Simulation summary

HSE06 run on extra O atom at an interstitial site near the amorphous Al2O3/amorphous SiO2 interface, a-Al2O3 side, 2.7 Å from interface 1, nearest neighbors 1 Al and 1 Si (q = 0), 3 Al (q = -2) (remark: one site in one model; its depth differs with its charge; this method missed its lab check) finished: isotropic O-17 hyperfine coupling of the atom with the most spin (charge state -1) = -61.1 MHz
HSE06 run on extra O atom at an interstitial site near the amorphous Al2O3/amorphous In3GaZn2O8 interface, in a-Al2O3, 2.3 Å from interface 1, bonded to 2 O when q = +2 and to 1 Al + 1 In + 1 Zn when q = -2 (remark: one site in one model; its depth differs with its charge; this method missed its lab check) finished: isotropic O-17 hyperfine coupling of the atom with the most spin (charge state +1) = -52.3 MHz